Simulation summary

Crystal & Symmetry & Case & Functional & Remark & Result \\
\hline
bimolecular gas-phase abstraction step CH$_{3}$ + Al(CH$_{3}$)$_{2}$Cl → CH$_{3}$Cl + Al(CH$_{3}$)$_{2}$ & - & - & transition-state theory with Eckart tunneling on ωB97M-V//ωB97X-D3(BJ) & - & log10(k$_{∞}$/k$_{coll}$) at 100 °C -26.3; log10(k$_{∞}$/k$_{coll}$) at 200 °C -21.6; log10(k$_{∞}$/k$_{coll}$) at 300 °C -18.5; log10(k$_{∞}$/k$_{coll}$) at 400 °C -16.3 \\
β-Si$_{3}$N$_{4}$ (0001) with surface densities of 6.0 nm⁻² for NH$_{2}$ and 6.0 nm⁻² for NH & - & Hf atom (in Cl2Hf; bonded to 2 Cl, and to 4 N of the surface) of the adsorbed product of the step N-H* + N-HfCl3* → (N)2HfCl2* + HCl (earlier: HfCl4 binds at N-H and loses Cl as HCl), at a coverage of 0.67/nm² & HSE06 ΔSCF on r2SCAN+rVV10 geometries & not checked against measurements; the product may have lower forms; less sure for a transition metal in a compound & shift in Hf 4f7/2 core ionisation energy relative to hafnium attached to 4 Cl in HfCl$_{4}$ gas -4.20 eV \\
binding of the CH$_{2}$N$_{5}$⁻ anion to [Ru(CH$_{3}$N$_{5}$)(OH)(H$_{2}$O)$_{4}$]²⁺ yielding [Ru(CH$_{3}$N$_{5}$)$_{2}$(OH)$_{2}$(H$_{2}$O)$_{2}$]⁺ + H$_{2}$O in water & - & ligand, in any protonation state: 5-aminotetrazolate & r2SCAN-D4/SMD//B3LYP-D4 with 12 explicit outer waters & the same calculation in ωB97M-V/SMD missed its lab check; the method's mean absolute error on like measurements is 1.9 log units & common logarithm of the equilibrium binding constant at 25 °C 8.8 \\
C$_{7}$H$_{4}$NO$_{4}$⁻(aq) & - & singlet, protonated at ring N; ligand, in any protonation state: dipicolinate & B3LYP-D4/C-PCM with no outer waters & - & largest harmonic wavenumber 3425 cm-1 \\
Y-doped wurtzite AlN (25% of cations replaced), dopants in full columns along [0001] & - & homogeneous ferroelectric switching via the layered hexagonal (h-BN-like) state, Al$_{36}$Y$_{12}$N$_{48}$ supercell, zero external stress & r2SCAN+rVV10 & this method missed its lab check; real films switch at far lower fields & E$_{c}$ (intrinsic, max. path slope, forward) 32.5 MV/cm; backward-switching intrinsic E$_{c}$, from the steepest gradient of the energy–polarization path 32.5 MV/cm \\
dried amorphous SiO2, with strained, exposed Si and 1.4 free OH per nm² & - & S atom (bonded to H and C, and to Si of the surface) of intact adsorbed EtSH, coverage 0.69 per nm² & r2SCAN ΔSCF on r2SCAN+rVV10 geometries & not checked against measurements; one small patch, and a learned potential made the glass; the surface is metastable, as it has a lower form; at best metastable, as a reacted form is lower & S 2p3/2 CLS (ref. S bonded to H and C in EtSH gas) 1.73 eV; initial-state part of the S 2p3/2 shift (relative to S bonded to H and C in gaseous EtSH) 2.82 eV; final-state (screening) part of the S 2p3/2 shift (relative to S bonded to H and C in gaseous EtSH) -1.09 eV \\
Si(100)-(2×1), with one H on each dimer atom & - & etch step (*Si)2(*SiH)SnF + HF(g) → (*Si)2SnF2 + *SiH2 (HF breaking the Sn-Si dimer bond; Sn in place of the reacting Si atom), 1.18 nm² cell & rev-vdW-DF2//r2SCAN+rVV10 & r2SCAN+rVV10 missed its lab check on barriers & activation energy from the adsorbed state 1.28 eV; transition-state energy relative to the separated reactants 0.70 eV; E$_{a}$ (reverse) 1.19 eV \\
Pb$_{2}$ZrTiO$_{6}$ (PZT 50/50) & R3m & substitutional bismuth on the lead site (BiPb), site 3a, first coordination shell 9 × O, average site–O distance 2.77 Å & r²SCAN & this charge state isn't settled & closest bismuth–oxygen distance, charge state +3 2.20 Å; Bi displacement from the ideal lattice site, charge state +3 0.26 Å; closest bismuth–oxygen distance, charge state +1 2.17 Å; Bi displacement from the ideal lattice site, charge state +1 0.35 Å; closest bismuth–oxygen distance, charge state 0 2.23 Å; Bi displacement from the ideal lattice site, charge state 0 0.43 Å \\